Computed values

## (10-11)-oriented trigonal Mg₇Zn₄SnO₁₂ surface (P3m1, No. 156)
r²SCAN results
surface energy per unit area: 0.54 J/m^2

## (0 1 0)-oriented monoclinic Cu₂InSe₂S surface (Cc, No. 9)
r²SCAN results
surface energy per unit area: 0.47 J/m^2